Simulation summary

With full matrix elements in PBEsol, on HSE06's bands, we obtain for BiSbS3 in Pnma a full-matrix-element electron mobility of 69 cm²/(V s).